{"formula": "RaIBr", "sg": "F-43m", "xc": "r²SCAN+rVV10", "crystal density [g/cc]": 5.30, "formation energy with respect to competing phases [meV per atom]": 102, "cohesive energy per atom [eV atom⁻¹]": 3.77}
{"formula": "Ga2Zn4Nd2As7", "sg": "No. 164", "xc": "r²SCAN", "crystal density [g/cc]": 5.86, "electronic density of states at the Fermi level N(EF) [per eV per atom]": 0.175}
{"formula": "NiCo2Ti", "sg": "No. 63", "xc": "r²SCAN", "crystal density [g/cc]": 7.95, "formation energy with respect to competing phases [meV per atom]": 42, "cohesive energy per atom [eV atom⁻¹]": 4.95, "electronic density of states at the Fermi level N(EF) [per eV per atom]": 0.66}
{"formula": "CCl4", "sg": "I-42m", "xc": "PBE+D3", "crystal density [g/cc]": 1.95}
{"formula": "Zn4ClO25N7", "sg": "No. 143", "xc": "r²SCAN+rVV10", "crystal density [g/cc]": 2.75, "cohesive energy per atom [eV atom⁻¹]": 3.61}
{"formula": "CoSrN", "sg": "No. 131", "xc": "r²SCAN", "crystal density [g/cc]": 5.26, "cohesive energy per atom [eV atom⁻¹]": 4.35, "electronic density of states at the Fermi level N(EF) [per eV per atom]": 0.057}
{"formula": "Ir3HfB4", "sg": "No. 176", "xc": "PBE", "crystal density [g/cc]": 15.01, "formation energy with respect to competing phases [meV per atom]": 8, "cohesive energy per atom [eV atom⁻¹]": 7.19, "electronic density of states at the Fermi level N(EF) [per eV per atom]": 0.31}
{"formula": "Nb3Ti", "sg": "No. 225", "xc": "PBE", "crystal density [g/cc]": 7.60, "formation energy with respect to competing phases [meV per atom]": 38, "cohesive energy per atom [eV atom⁻¹]": 6.52, "electronic density of states at the Fermi level N(EF) [per eV per atom]": 2.01}
{"formula": "KCrF6", "sg": "R-3", "xc": "r²SCAN+U", "crystal density [g/cc]": 3.09, "formation energy with respect to competing phases [meV per atom]": -51}
{"formula": "PbPd2Dy", "sg": "No. 225", "xc": "r²SCAN", "crystal density [g/cc]": 12.14, "formation energy with respect to competing phases [meV per atom]": 19, "electronic density of states at the Fermi level N(EF) [per eV per atom]": 0.47}
{"formula": "sodium orthostannate", "sg": "No. 2", "xc": "r²SCAN", "crystal density [g/cc]": 3.42, "formation energy with respect to competing phases [meV per atom]": 26, "cohesive energy per atom [eV atom⁻¹]": 3.81}
{"formula": "Pb3Ca5", "sg": "No. 193", "xc": "r²SCAN", "crystal density [g/cc]": 5.14, "formation energy with respect to competing phases [meV per atom]": 26, "cohesive energy per atom [eV atom⁻¹]": 3.04, "electronic density of states at the Fermi level N(EF) [per eV per atom]": 0.73}
{"formula": "BiPb2Rh3", "sg": "No. 189", "xc": "r²SCAN", "crystal density [g/cc]": 12.20, "formation energy with respect to competing phases [meV per atom]": 58, "cohesive energy per atom [eV atom⁻¹]": 4.15, "electronic density of states at the Fermi level N(EF) [per eV per atom]": 0.58}
{"formula": "GaSCl", "sg": "I41md", "xc": "PBE", "crystal density [g/cc]": 2.94, "formation energy with respect to competing phases [meV per atom]": 15, "cohesive energy per atom [eV atom⁻¹]": 3.27}
{"formula": "Be2Co3Sc", "sg": "No. 191", "xc": "PBE", "crystal density [g/cc]": 5.74, "formation energy with respect to competing phases [meV per atom]": 45, "cohesive energy per atom [eV atom⁻¹]": 4.71, "electronic density of states at the Fermi level N(EF) [per eV per atom]": 1.18}
{"formula": "AuNa5Sb2", "sg": "No. 194", "xc": "r²SCAN", "crystal density [g/cc]": 3.96, "formation energy with respect to competing phases [meV per atom]": 18, "cohesive energy per atom [eV atom⁻¹]": 2.28}
{"formula": "rubidium lead fluoride", "sg": "No. 62", "xc": "PBE", "crystal density [g/cc]": 5.32, "formation energy with respect to competing phases [meV per atom]": -22, "cohesive energy per atom [eV atom⁻¹]": 3.94}
{"formula": "antimony(III) oxyfluoride", "sg": "No. 13", "xc": "PBE", "crystal density [g/cc]": 4.77, "cohesive energy per atom [eV atom⁻¹]": 4.02}
{"formula": "CuKF2", "sg": "No. 141", "xc": "r²SCAN", "crystal density [g/cc]": 3.58, "cohesive energy per atom [eV atom⁻¹]": 3.63}
{"formula": "CrNiSb2", "sg": "P-3m1", "xc": "r²SCAN", "crystal density [g/cc]": 7.65, "formation energy with respect to competing phases [meV per atom]": 44, "cohesive energy per atom [eV atom⁻¹]": 3.46, "electronic density of states at the Fermi level N(EF) [per eV per atom]": 0.45}
{"formula": "cubic double perovskite IrNiSr2O6", "xc": "r²SCAN", "crystal density [g/cc]": 7.18, "cohesive energy per atom [eV atom⁻¹]": 5.17}
{"formula": "K2PdBr4", "sg": "P4/mmm", "xc": "optB86b-vdW", "crystal density [g/cc]": 3.65, "formation energy with respect to competing phases [meV per atom]": -15, "observed": "density = 3.559 g/cm³"}
{"formula": "AlMoCl6", "sg": "P2/c", "xc": "r²SCAN+rVV10", "crystal density [g/cc]": 3.07, "formation energy with respect to competing phases [meV per atom]": 2, "cohesive energy per atom [eV atom⁻¹]": 3.76}
{"formula": "Ni2Ta2SiP", "sg": "No. 26", "xc": "PBE", "crystal density [g/cc]": 11.23, "cohesive energy per atom [eV atom⁻¹]": 6.38, "electronic density of states at the Fermi level N(EF) [per eV per atom]": 0.48}
{"formula": "NaNbWO6", "sg": "R3", "xc": "r²SCAN", "crystal density [g/cc]": 5.12, "formation energy with respect to competing phases [meV per atom]": 51, "cohesive energy per atom [eV atom⁻¹]": 6.12}
{"formula": "Co2CuO4H", "sg": "No. 166", "xc": "r²SCAN+rVV10", "crystal density [g/cc]": 5.95, "formation energy with respect to competing phases [meV per atom]": 0, "cohesive energy per atom [eV atom⁻¹]": 4.70}
{"formula": "Al2Na5P", "sg": "No. 187", "xc": "LAK", "crystal density [g/cc]": 1.82, "formation energy with respect to competing phases [meV per atom]": 46, "electronic density of states at the Fermi level N(EF) [per eV per atom]": 0.04}
{"formula": "Ag3BiS2Cl2", "sg": "R-3m", "xc": "r²SCAN+rVV10", "crystal density [g/cc]": 6.51, "formation energy with respect to competing phases [meV per atom]": 36, "cohesive energy per atom [eV atom⁻¹]": 3.11}
{"formula": "BaSn(BO3)2", "sg": "P63/m", "xc": "r²SCAN", "crystal density [g/cc]": 4.81, "formation energy with respect to competing phases [meV per atom]": -24, "cohesive energy per atom [eV atom⁻¹]": 6.08}
{"formula": "K2VBr2Cl4", "sg": "I4/m", "xc": "r²SCAN+U", "crystal density [g/cc]": 2.86, "formation energy with respect to competing phases [meV per atom]": 13}
{"formula": "Al3Ti2", "sg": "No. 83", "xc": "r²SCAN", "crystal density [g/cc]": 3.69, "formation energy with respect to competing phases [meV per atom]": 1, "cohesive energy per atom [eV atom⁻¹]": 4.49, "electronic density of states at the Fermi level N(EF) [per eV per atom]": 0.59}
{"formula": "IrCd2", "sg": "Cmcm", "xc": "r²SCAN", "crystal density [g/cc]": 11.02, "electronic density of states at the Fermi level N(EF) [per eV per atom]": 0.48}